Simulation summary

In2Pd (I4/mcm), +1.6% biaxial strain parallel to (100), zero out-of-plane strain
functional: optB88-vdW
remark: doubtful
electronic density of states near the Fermi level (within about 0.2 eV): 0.387 states/eV per atom

BaPtSn2 (R-3m)
functional: GGA-PBEsol
electronic density of states near the Fermi level (within about 0.2 eV): 0.380 states/eV per atom
mean Fermi speed: 6.703 10⁵ m/s
polycrystalline shear modulus in the Voigt-Reuss-Hill approximation: 28.69 GPa
Hill-averaged Young's modulus: 74.41 GPa
elastic stiffness c11: 130.6 GPa
elastic stiffness c12: 52.76 GPa

Au2BaLaSn2 (P-3m1), +1.5% [0001] uniaxial strain
functional: r2SCAN meta-GGA
electronic density of states near the Fermi level (within about 0.2 eV): 0.661 states/eV per atom
energy difference ΔE with respect to the unstrained lattice: 0.976 meV/atom
uniaxial stress σ (positive in tension): 0.479 GPa

Ag3In2Ni (Pm), cell parameters taken from AuAg3In2
functional: r2SCAN+rVV10
electronic density of states near the Fermi level (within about 0.2 eV): 0.355 states/eV per atom

As2LaPt2 (I4/mmm)
functional: SCAN+rVV10
electronic density of states near the Fermi level (within about 0.2 eV): 0.453 states/eV per atom

δ-NTi, ε_biax = -1.2% in the (111) plane
functional: r2SCAN-L
electronic density of states near the Fermi level (within about 0.2 eV): 0.425 states/eV per atom
mean Fermi speed: 6.891 10⁵ m/s
energy difference ΔE with respect to the unstrained lattice: 5.150 meV/atom
half-trace of the in-plane stress tensor (compression negative): -7.200 GPa

Cu2LaP2Sr (P-3m1), cell parameters taken from SrLaPt2P2
functional: r2SCAN meta-GGA
electronic density of states near the Fermi level (within about 0.2 eV): 0.331 states/eV per atom
direction-averaged Drude plasma frequency: 2.453 eV
Drude plasma frequency for light polarized in the basal plane: 2.950 eV
Drude plasma frequency for light polarized along c: 0.804 eV
orientationally averaged ρλ figure of merit: 30.15 10⁻¹⁶ Ω m²
in-plane ρ0 × λ (⊥ c): 21.14 10⁻¹⁶ Ω m²

AsBiGa2 (R3m), cell parameters taken from Ga2AsSb
functional: OFR2
electronic density of states near the Fermi level (within about 0.2 eV): 0.067 states/eV per atom

Sn2Cd2Se3Te (Pm), on the lattice of Zn2Cd2Se3Te
functional: MVS
electronic density of states near the Fermi level (within about 0.2 eV): 0.036 states/eV per atom

SeTa2 (P4/nmm), -1.6% [110] uniaxial strain
functional: MN15-L
electronic density of states near the Fermi level (within about 0.2 eV): 0.629 states/eV per atom

SiY2 (R-3m)
functional: LAK
electronic density of states near the Fermi level (within about 0.2 eV): 0.692 states/eV per atom
mean Fermi speed: 2.951 10⁵ m/s

CaGaLuSi (Amm2)
functional: HSE06 hybrid DFT
electronic density of states near the Fermi level (within about 0.2 eV): 0.503 states/eV per atom

FePb2 (P42/mnm)
functional: GGA-PBEsol
remark: not the ground state
electronic density of states near the Fermi level (within about 0.2 eV): 0.996 states/eV per atom
spin polarization around the Fermi energy: -48.46 %
polycrystalline shear modulus in the Voigt-Reuss-Hill approximation: 34.48 GPa
Hill-averaged Young's modulus: 77.14 GPa
maximum local spin moment: 1.302 μ_B
VRH Poisson's ratio: 0.118

C4MoSiW2 (P3m1)
functional: r2SCAN-L
electronic density of states near the Fermi level (within about 0.2 eV): 0.500 states/eV per atom

CoO2Pt delafossite, ε_biax = -1.5% in the (10-10) plane
functional: GGA-PBEsol
remark: doubtful: the average over energy may be far from the value at the Fermi level itself, and can even change the other way
electronic density of states near the Fermi level (within about 0.2 eV): 0.134 states/eV per atom

ordered Au2AgZn0.5Cd0.5 (I4/mmm), +2% [110] uniaxial strain
functional: HSE03
electronic density of states near the Fermi level (within about 0.2 eV): 0.234 states/eV per atom
energy difference ΔE with respect to the unstrained lattice: 1.619 meV/atom
uniaxial stress σ (positive in tension): 1.370 GPa

AsAuCd (P3m1)
functional: LDA+SOC
electronic density of states near the Fermi level (within about 0.2 eV): 0.420 states/eV per atom
mean Fermi speed: 7.920 10⁵ m/s

Au3MgZr2 (P4/mmm)
functional: HSE06 hybrid DFT
electronic density of states near the Fermi level (within about 0.2 eV): 0.539 states/eV per atom

Au2InY3 (P4/mmm), ε_biax = -1% in the (100) plane
functional: r2SCAN+SOC
electronic density of states near the Fermi level (within about 0.2 eV): 0.555 states/eV per atom
energy difference ΔE with respect to the unstrained lattice: 1.757 meV/atom
half-trace of the in-plane stress tensor (compression negative): -1.125 GPa

Al2NiRh (Fm-3m)
functional: GGA-PBEsol
electronic density of states near the Fermi level (within about 0.2 eV): 0.609 states/eV per atom
mean Fermi speed: 4.908 10⁵ m/s
direction-averaged Drude plasma frequency: 6.477 eV
orientationally averaged ρλ figure of merit: 7.442 10⁻¹⁶ Ω m²

Al4CuIr2Mo (P4mm)
functional: r2SCAN+D3(BJ)
electronic density of states near the Fermi level (within about 0.2 eV): 0.359 states/eV per atom
spin polarization around the Fermi energy: 30.03 %
maximum local spin moment: 0.741 μ_B

VNi (P21/m), -0.8% uniaxial strain along [010]
functional: OFR2
electronic density of states near the Fermi level (within about 0.2 eV): 1.210 states/eV per atom
mean Fermi speed: 2.511 10⁵ m/s
energy difference ΔE with respect to the unstrained lattice: 0.776 meV/atom
uniaxial stress σ (positive in tension): -2.536 GPa

TaMoGa (I4mm)
functional: DFT-LDA
electronic density of states near the Fermi level (within about 0.2 eV): 0.380 states/eV per atom
mean Fermi speed: 3.794 10⁵ m/s

BaCa2Mg (P4/mmm)
functional: HSE06 hybrid DFT
electronic density of states near the Fermi level (within about 0.2 eV): 1.050 states/eV per atom
mean Fermi speed: 3.260 10⁵ m/s
polycrystalline shear modulus in the Voigt-Reuss-Hill approximation: 8.87 GPa
Hill-averaged Young's modulus: 22.33 GPa
elastic stiffness c11: 24.13 GPa
elastic stiffness c12: 6.92 GPa